First-principles data

Cd1 Mg1 S3 Zn1 (Pm)
functional: r2SCAN
remark: doubtful: it includes the strain energy of another functional's geometry
CdZn2S3–CdMg2S3 mixing energy (R3m endmembers as reference): 5.292 meV per atom

ZrTe (P-6m2), Ca substituting for Zr, 25% Ca
functional: HISS
DOS near EF (about ±0.4 eV): 0.518 states/eV per atom

Fe4 Nb1 Ti1 (P-3m1)
functional: PBEsol
remark: doubtful
V/N: 12.1 Å3/atom

TiAg2 (P4/nmm)
functional: EAM (force field)
V/N: 17.5 Å3/atom

Ba2 In1 O4 (I4/mmm)
functional: SG4
DOS near EF (about ±0.2 eV): 1.196 states/eV per atom

ordered CdSe0.375Te0.625 (Cm), neutral point defect V_Cd (site 4 of 5), 32-atom cell, from the pure elements
functional: PET-OMat-S (machine-learned potential)
defect formation energy: 2.45 eV

Co6 Ni1 Ti1 (Fm-3m)
functional: SCAN
remark: doubtful
DOS near EF (about ±0.4 eV): 0.655 states/eV per atom
spin polarisation near the Fermi level: -67.38 %
largest local spin magnetic moment μ_spin: 1.615 μB

ordered W0.5Mo0.5SSe, point defect N_S (next to 2 Mo and 1 W) in a sheet, 1 in 12
functional: PBEsol
remark: doubtful
EA: 4.79 eV

Pd7 Rh1 (Fm-3m), neutral point defect V_Pd (next to 12 Pd), 32-atom cell, Rh-rich
functional: r2SCAN
defect formation energy: 1.18 eV

Au3 Ba1 Pt2 (P6/mmm)
functional: PET-OMAD-S (machine-learned potential)
C44: 59.28 GPa
Poisson's ratio (Voigt–Reuss–Hill average): 0.334
polycrystalline longitudinal elastic wave velocity vl: 3.437 km s⁻¹
vt (polycrystal): 1.716 km s⁻¹
θD from elastic constants: 209.8 K

ZrPtAl (P-62c), neutral Xe interstitial, 36-atom cell
functional: TM
remark: doubtful: the average over energy may be far from the value at the Fermi level itself, and can even change the other way
DOS near EF (about ±0.4 eV): 0.455 states/eV per atom

MnCo5Zn2 (I4/mmm)
functional: r2SCAN
lowest ω_opt(Γ) (< 0 if imaginary): 129.2 cm⁻¹